Computed values

Q: What does transition-state theory on optB88-vdW//r2SCAN+rVV10 give for the reaction [C2H5O]* + MoO2Cl2 → Cl* + [C2H5O]MoO2Cl at a full inhibitor layer of ethanol (bound by EtOH → C2H5O* + ½ H2; 6.7 per nm²), less one molecule per cell, on bare TiN(100) (1.78 nm² cell, gas at 10 Pa) (remark: not checked against measurements; no saddle was found; the products lie above the transition state; with estimated vibrations)?
A: The log10 γ (γ = reaction probability per collision) at 400 °C is -0.5.